First-principles data

A neutral Au vacancy (4-fold site) in Ca2Au3InAl4 (space group P-4m2) (30-atom cell) was studied in rMS-RPBEl, where its DOS within ~0.4 eV of E_F equals 0.424 states/eV per atom.

Pt4S2Se3Te3 (space group Cm) was studied in N12, where its DOS within ~0.4 eV of E_F equals 0.348 states/eV per atom.

Ta2WMoS8 (space group Imm2) was studied in r²SCAN, where its DOS within ~0.4 eV of E_F equals 0.335 states/eV per atom.

Within WC, La2ZrRh4Sb3 (space group P-4m2) is found to have a DOS within ~0.4 eV of E_F of 0.745 states/eV per atom.

Within r²SCAN, a neutral Cu vacancy in BaCu2In (space group R-3m) (32-atom cell) is found to have a DOS within ~0.4 eV of E_F of 0.528 states/eV per atom.

Within WC, TaTi2C2Si (space group P-3m1) is found to have a DOS within ~0.4 eV of E_F of 0.284 states/eV per atom.

Within r²SCAN, Si_Ge in YPt2Ge (space group Pnma) (substituted fraction x = 1/8) is found to have a DOS within ~0.4 eV of E_F of 0.341 states/eV per atom.

Hg_Zn in Ca3Ni2Zn2Sb4 (space group P-3m1) (substituted fraction x = 1/6) was studied in optPBE-vdW, where its DOS within ~0.4 eV of E_F equals 0.551 states/eV per atom.

Neutral V_S (site 1 of 4) in W2MoReS8 (space group Imm2) (supercell size: 24 atoms) was studied in GFN1-xTB (tight binding), where its DOS within ~0.4 eV of E_F equals 0.176 states/eV per atom.

Within HSE, WV3SeTe7 (space group R3m) (remark: doubtful: the cells may be in different spin or electronic states, so their differences needn't come from the stated change) is found to have a DOS within ~0.4 eV of E_F of 0.170 states/eV per atom, a spin polarisation of the electronic states near the Fermi level of 18.86 % and a maximum atom-resolved spin moment of 1.467 μB.

Within r²SCAN, Mn substituting for Cu (next to 6 Cu and 6 Ir) in Ir3PtCu4 (space group C2/m) (1 in 16) is found to have a DOS within ~0.4 eV of E_F of 0.931 states/eV per atom, a spin polarisation of the electronic states near the Fermi level of -13.25 % and a maximum atom-resolved spin moment of 3.771 μB.

Within HSE, Pd substituting for Co in Heusler HfCo2Sn (space group Fm-3m) (1 in 16) is found to have a DOS within ~0.4 eV of E_F of 0.136 states/eV per atom, a spin polarisation of the electronic states near the Fermi level of 41.49 %, a net magnetic moment of the simulation cell (spin only) of 17.01 μB and a maximum atom-resolved spin moment of 1.498 μB.

Within r2SCAN+SOC, Te_Se in Sc2Se (space group P-3m1) (substituted fraction x = 1/9) is found to have a DOS within ~0.4 eV of E_F of 1.078 states/eV per atom.

A neutral H interstitial in CeC3O6H3 (space group R3m) (26-atom cell) was studied in GGA-PBEsol, where its DOS within ~0.4 eV of E_F equals 0.645 states/eV per atom, its spin polarisation of the electronic states near the Fermi level equals 62.03 %, its net magnetic moment of the simulation cell (spin only) equals 1 μB and its maximum atom-resolved spin moment equals 0.506 μB.

Neutral V_W (site 1 of 3) in W3MoO8 (space group Cm) (supercell size: 36 atoms) was studied in r2SCAN+rVV10, where its DOS within ~0.4 eV of E_F equals 0.239 states/eV per atom.

Within r²SCAN, Al substituting for Sn in Ti2NbSn (space group Fm-3m) (1 in 8) is found to have a DOS within ~0.4 eV of E_F of 0.752 states/eV per atom.

Ir_Rh in Mg2RhAl3 (space group R-3m) (25% Ir doping) was studied in r2SCAN+rVV10, where its DOS within ~0.4 eV of E_F equals 0.339 states/eV per atom.

Ag_Ni in HfNi2Si2 (space group I4/mmm) (substituted fraction x = 1/10) was studied in LDA, where its DOS within ~0.4 eV of E_F equals 0.510 states/eV per atom.

Within vdW-DF3-opt2, Si_In (site 3 of 3) in Pt3In2 (space group P63/mmc) (substituted fraction x = 1/16) is found to have a DOS within ~0.4 eV of E_F of 0.232 states/eV per atom.

Within LDA, neutral B_i in PdZrMoSe6 (space group Cm) (supercell size: 27 atoms) is found to have a DOS within ~0.4 eV of E_F of 0.324 states/eV per atom.

Within LDA, neutral V_Au (next to 1 Au, 1 In and 6 Sn) in AuCuInSn3 (space group P3m1) (supercell size: 36 atoms) is found to have a DOS within ~0.4 eV of E_F of 0.420 states/eV per atom.

PdGa4Al (space group I4/mcm) was studied in LDA (remark: doubtful), where its DOS within ~0.4 eV of E_F equals 0.265 states/eV per atom.

Within HSE, Pb_Mg in MgMnP (space group P4/nmm) (substituted fraction x = 1/8) is found to have a DOS within ~0.4 eV of E_F of 0.190 states/eV per atom, a spin polarisation of the electronic states near the Fermi level of -91.59 %, a net magnetic moment of the simulation cell (spin only) of 32 μB and a maximum atom-resolved spin moment of 4.016 μB.

Si_Ge (4-fold site) in La2Au4GaGe3 (space group C222) (substituted fraction x = 1/9) was studied in HSE, where its DOS within ~0.4 eV of E_F equals 0.292 states/eV per atom.